When SiH3N(C(CH3)(NCH3))(CH3) adsorbed on Sc/Si-terminated ScSi(010) (axes c < a < b) is calculated with r2SCAN+rVV10//rev-vdW-DF2 (remark: the same calculation in rev-vdW-DF2 missed its lab check), the adsorption energy (negative if bound) is -2.49 eV and the formation energy (against CH4(g), NH3(g), SiH4(g) and H2(g)) is 2.38 eV.

When the aqueous conversion of [Ni(C2H8N2)(OH)(H2O)3]⁺ (octahedral, triplet, ligand bound by 2 amine N) to [Ni(C2H8N2)(OH)(H2O)2]⁺ (square pyramidal, triplet, ligand bound by 2 amine N) (balanced by liquid water; ligand, in any protonation state: ethylenediamine) is calculated with r2SCAN-D4/SMD//B3LYP-D4 with no outer waters (remark: not checked against measurements), the standard Gibbs energy change at 25 °C is 9.4 kJ/mol.